With r2SCAN-D4//ωB97X-D3(BJ), we obtain for the gas-phase ion-pair formation e⁻ + HfCpF3 → HfCpF2⁺ + F⁻ + e⁻ (remark: not checked against measurements) a thermodynamic threshold (T = 0 K) of 10.26 eV.

Calculations on the gas-phase ion-pair dissociation e⁻ + HfCl2Br2 → HfClBr2⁺ + Cl⁻ + e⁻ with B2GP-PLYP-D3(BJ)//ωB97X-D3(BJ) (remark: not checked against measurements) yield a thermodynamic threshold (T = 0 K) of 9.34 eV.

With ωB97M-V//ωB97X-D3(BJ), we obtain for the gas-phase dissociative electron attachment e⁻ + Si(iBu)F2 → Si(iBu)F + F⁻ (remark: not checked against measurements) a thermodynamic threshold (T = 0 K) of 1.69 eV.

Calculations on the gas-phase dissociative ionization e⁻ + AlF(NH2)2 → AlF(NH2) + NH2⁺ + 2 e⁻ with r2SCAN-D4//ωB97X-D3(BJ) (remark: not checked against measurements) yield a thermodynamic threshold (T = 0 K) of 15.42 eV.

Calculations on electron ionization of gaseous MoBr with loss of a neutral bromine atom to leave Mo⁺ + 2e⁻ with CCSD(T)//ωB97X-D3(BJ) (remark: not checked against measurements; includes a large, rough spin-orbit shift) yield a thermodynamic threshold (T = 0 K) of 10.24 eV.

Calculations on the gas-phase dissociative ionization e⁻ + MgCpH → MgH + Cp⁺ + 2 e⁻ with CCSD(T)//ωB97X-D3(BJ) (remark: not checked against measurements) yield a thermodynamic threshold (T = 0 K) of 12.14 eV.

With CCSD(T)//ωB97X-D3(BJ), we obtain for the gas-phase ion-pair formation e⁻ + AlCl(OEt) → Al(OEt)⁺ + Cl⁻ + e⁻ (remark: not checked against measurements) a thermodynamic threshold (T = 0 K) of 8.07 eV.

With CCSD(T)//ωB97X-D3(BJ), we obtain for the gas-phase ion-pair formation e⁻ + LaCl2(NMe2) → LaCl(NMe2)⁺ + Cl⁻ + e⁻ (remark: not checked against measurements) a thermodynamic threshold (T = 0 K) of 6.93 eV.

Calculations on the gas-phase dissociative ionization e⁻ + B(allyl)Cl2 → B(allyl)Cl⁺ + Cl + 2 e⁻ with r2SCAN-D4//ωB97X-D3(BJ) (remark: not checked against measurements) yield a thermodynamic threshold (T = 0 K) of 11.68 eV.

With r2SCAN-D4//ωB97X-D3(BJ), we obtain for the gas-phase ion-pair formation e⁻ + Nb(NtBu)(OH)3 → Nb(OH)3⁻ + NtBu⁺ (rearranged) + e⁻ (remark: not checked against measurements) a thermodynamic threshold (T = 0 K) of 11.20 eV.

With ωB97M-V//ωB97X-D3(BJ), we obtain for the gas-phase dissociative ionization e⁻ + SiH3Me → SiH2Me + H⁺ + 2 e⁻ (remark: not checked against measurements) a thermodynamic threshold (T = 0 K) of 17.42 eV.

With CCSD(T)//ωB97X-D3(BJ), we obtain for the gas-phase dissociative ionization e⁻ + Al(vinyl)Cl → Al(vinyl)⁺ + Cl + 2 e⁻ (remark: not checked against measurements) a thermodynamic threshold (T = 0 K) of 11.43 eV.

With PBE0-D3(BJ)//ωB97X-D3(BJ), we obtain for the gas-phase dissociative electron attachment e⁻ + ScCl2(SMe) → ScCl2 + SMe⁻ (remark: not checked against measurements) a thermodynamic threshold (T = 0 K) of 2.05 eV.

With ωB97M-V//ωB97X-D3(BJ), we obtain for HfHF2⁻ formation by electron attachment to gas-phase HfH2F2 with loss of a neutral hydrogen atom (remark: not checked against measurements) a thermodynamic threshold (T = 0 K) of 2.60 eV.

With PBE0-D3(BJ)//ωB97X-D3(BJ), we obtain for the Ir(CO)⁺ + NH3 + 2e⁻ channel in electron ionization of gas-phase Ir(CO)(NH3) (remark: not checked against measurements) a thermodynamic threshold (T = 0 K) of 10.36 eV.

Calculations on gas-phase dissociative attachment (e + SiH(NH2)2 → NH2⁻ + SiH(NH2)) with PBE0-D3(BJ)//ωB97X-D3(BJ) (remark: not checked against measurements) yield a thermodynamic threshold (T = 0 K) of 2.33 eV.